* CaNi₄Sn₆(001) surface (space group I4̄2m), 9.4 Å film: r2SCAN surface energy per unit area 0.50 J/m²
* Zr₅C₄(101̄1) surface (space group R3̄m), 11.5 Å film: r2SCAN surface energy per unit area 3.22 J/m²
* RhSn₄(110) surface (space group I4₁/acd), 4.4 Å film: r2SCAN surface energy per unit area 0.67 J/m²
* CrIr₂Zn(110) surface (space group P4/mmm), 9.6 Å film: r2SCAN (remark: doubtful: it includes the strain energy of another functional's geometry) surface energy per unit area 2.62 J/m²
* AgHg₂AlSe₄(100) surface (space group I4̄2m), 15.0 Å film: r²SCAN+SOC (remark: doubtful: it includes the strain energy of another functional's geometry) surface energy per unit area 0.32 J/m²
* CaLa(110) surface (space group P4/nmm), 10.5 Å film: MS-B86bl (remark: doubtful: it includes the strain energy of another functional's geometry) surface energy per unit area 0.59 J/m²
* KGeF₃(010) surface (space group P2₁/m), 11.2 Å film: HSE06 surface energy per unit area 0.18 J/m²
* AuAg(112̄0) surface (space group P6̄m2), 5.7 Å film: r2SCAN surface energy per unit area 1.04 J/m²